an isolated Cr⁰–Rh⁰ atom pair (lowest electronic state found, spin-unrestricted) was studied in scalar-relativistic r²SCAN, where its ⟨S²⟩(R = 1.2 Å) equals 3.76, its ⟨S²⟩(R = 1.3 Å) equals 3.76, its ⟨S²⟩(R = 1.4 Å) equals 3.77, its ⟨S²⟩(R = 1.5 Å) equals 3.78, its ⟨S²⟩(R = 1.6 Å) equals 3.94 and its ⟨S²⟩(R = 1.8 Å) equals 4.02.
Within rev-vdW-DF2, the reaction MoCpCl* → Mo(Cp)* + Cl* on Mo(110) is found to have a breaking Mo-Cl bond distance at the TS of 2.95 angstrom, a magnitude of the imaginary frequency at the transition state in the rigid-slab approximation of 115 cm⁻¹, a net charge on the adsorbate at the saddle point (Bader partitioning) of -1.61 e and a ZPE correction to E<sub>a</sub>,fwd of -0.01 eV.
Within vdW-DF2, atomic F adsorbed on bare Rh(111) (coverage 1.01 per nm²) (remark: the same calculation in r2SCAN+rVV10 missed its lab check) is found to have an adsorbate binding energy E<sub>b</sub> (more negative = stronger binding) of -3.57 eV and an E<sub>ads</sub> (vs. ½ F<sub>2</sub>) of -2.66 eV.
self-trapped holes (a peroxide at charge +2) in amorphous InGaZnO4 (on atoms within a few Å of an O site at the top of the valence band, originally bonded to Zn at 1.97 Å, Ga at 1.99 Å, In at 2.13 Å, Zn at 2.16 Å) was studied in r²SCAN (remark: a learned potential made the glass; not checked against measurements, and a related check on crystals missed; a single hole may be bound too weakly; one site in one model), where its (+/2+) level's depth below the conduction band minimum equals 1.13 eV and its (+/2+) level relative to the valence band maximum equals 0.31 eV.